DFT results

compound & symmetry & system & theory & remark & ¹⁷O quadrupole coupling constant [MHz] & local spin population from Voronoi analysis [electrons] \\
\hline
sapphire (alumina) & - & (Hf(Al)–Si(Al)) defect complex, charge -1, spin 1/2, about C3 symmetry, nucleus: O with 4 Al at 1.86 to 1.98 Å, 3.0 Å from the atom with the most spin, mean of 3 alike & r2SCAN on HSE06 geometries & this charge is never the stable one & 2.26 & 0.042 \\
monoclinic hafnium oxide & P2_1/c & (N(O)–Ta(Hf)) defect complex, charge -1, spin 1/2, on the O site with 4 Hf at a mean 2.20 Å, about C1 symmetry, nucleus: O with 3 Hf at 2.14 to 2.22 Å and 1 Ta at 2.18 Å, 2.18 Å from the atom with the most spin & r2SCAN on HSE06 geometries & - & -1.47 & 0.050 \\